Task: estimate the r2SCAN result for NiPdSn2 (Pmc21).
Answer: computed band-gap energy 0.00 eV